First-principles data

FeSc2TiO6 (space group P1) by r2SCAN+U => average Bader volume of Fe 9.8 Å³, average Bader volume of Sc 8.5 Å³, average Bader volume of Ti 6.9 Å³, average Bader volume of O 12.9 Å³
MnV(PO4)2 (space group P1) by r2SCAN+U => bulk modulus K 137 GPa
Na2Pd(NO2)4 (space group Pna21) by r2SCAN meta-GGA => theoretical direct band gap 2.32 eV
SnCO3 (space group Pnma) by HSE06 hybrid DFT => theoretical electronic band gap 4.79 eV
Na3Y2MnSe6 (space group C2/m) by r2SCAN meta-GGA => density of states at the Fermi energy 0.16 per eV per atom
YGaNpO6 (space group P-31c) by HSE06 hybrid DFT => theoretical electronic band gap 3.78 eV
Pt6BBi2 (space group C2/m) by r2SCAN meta-GGA => product of resistivity and electron mean free path along the least favourable axis 25.9 ×10⁻¹⁶ Ω m²
RbBe2NpCl8 (space group R-3) by r2SCAN+rVV10 => electron effective mass mn* (density of states) 23 m_e, effective DOS Nc (T = 300 K) 2.7e+21 cm^-3, separation between the lowest conduction band and the next one of the same spin 0.12 eV, separation between the spin-up and spin-down conduction band minima 0.80 eV, density of states effective mass of holes 22 m_e, effective density of states for holes at room temperature 2.6e+21 cm^-3
LiNbO3-type PbNiO3 by r2SCAN+U => ratio of bulk modulus to shear modulus 2.19, longitudinal speed of sound 5.26 km s⁻¹, transverse speed of sound 2.80 km s⁻¹, average sound velocity 3.13 km s⁻¹, Debye temperature 409 K, κ_min 1.2 W/m·K
ordered Cu3Ge0.75Si0.25 (space group P4/mmm) by r2SCAN meta-GGA => volume-normalized absorption cross section of a small nanosphere in water (400–700 nm) 27 μm²/μm³, volume-normalized absorption cross section of a small nanosphere in water (700–1350 nm) 1.8 μm²/μm³
Sr2BiRuO6 (space group C2/m) by r2SCAN meta-GGA => hole effective mass at 11 degrees from the crystallographic c direction 0.31 m_e, hole effective mass along b 0.78 m_e, valence-band hole effective mass at an angle of 11° to the reciprocal axis a* 0.97 m_e
CsBiF6 (space group R-3) by r2SCAN meta-GGA => Bi NQCC (absolute value) 53.7 MHz, highest pure quadrupole resonance frequency of bismuth 8.95 MHz, principal EFG component Vzz at the F site 17.4 ×10²¹ V/m², ηQ(F) 0.06